## triclinic In$_{10}$Al$_{2}$AsPSb$_{10}$ [P1]
GGA-PBE results
remark: doubtful: it includes the strain energy of another functional's geometry
energy of mixing from In5AlPSb5 and In5AlAsSb5 in the Cm structure: 0.090 meV/atom